Calculated properties

| formula | system | theory | remark | energy change from the bare film (per pair of charges put on the faces, taking up HF and giving off H2O, negative if favorable) [eV] |
|---|---|---|---|---|
| a free-standing (011) film of 8 cation layers cut from polar orthorhombic (Pca21) ZrO2 | polar axis c, with 2 × (F⁻ added on the positive face and O replaced by F on the negative face) per 38 Å² cell | one-shot HSE06 on r2SCAN+rVV10 orbitals and geometries | not checked against measurements; includes the effect of the field from its faces' net charge; it may have no barrier to the lower form; rough, as the bare film leaves this phase; only metastable | -1.347 |